Calculated properties

hybrid DFT (HSE06) gives fluorine substituting for oxygen in amorphous InGaZnO4 with a low density of 4.75 g/cm³ (oxygen position formerly bound to one gallium (1.82 Å) and two indium atoms (2.06, 2.11 Å)) (remark: a learned potential made the glass; not checked against measurements; one site in one model) a Fermi level, counted upwards from the conduction band minimum, at which the ion takes two electrons and parts into a neutral O vacancy and a distant ion (charge +1) of 0.22 eV.
HISS gives Cl occupying the oxygen site in amorphous 2:1:2 In-Ga-Zn oxide (original O-site coordination: Ga, Zn and In at 1.80, 1.96 and 2.10 Å, respectively) (remark: a learned potential made the glass; not checked against measurements; one site in one model) a Fermi level, counted upwards from the conduction band minimum, at which the ion takes two electrons and parts into a neutral O vacancy and a distant ion (charge +1) of 0.14 eV.
DFT (r2SCAN) predicts that F occupying the oxygen site in amorphous 2:1:1 In-Ga-Zn oxide (oxygen position formerly bound to one gallium (1.87 Å) and two indium atoms (2.05, 2.14 Å)) (remark: a learned potential made the glass; not checked against measurements; one site in one model) has a Fermi level, counted upwards from the conduction band minimum, at which the ion takes two electrons and parts into a neutral O vacancy and a distant ion (charge +1) of 0.72 eV.
HISS predicts that F occupying the oxygen site in amorphous 3:2:1 In-Ga-Zn oxide (at an O site originally bonded to Ga at 1.88 Å, Zn at 2.15 Å, In at 2.17 Å, Ga at 2.25 Å) (remark: a learned potential made the glass; not checked against measurements; one site in one model) has a Fermi level, counted upwards from the conduction band minimum, at which the ion takes two electrons and parts into a neutral O vacancy and a distant ion (charge +1) of 0.03 eV.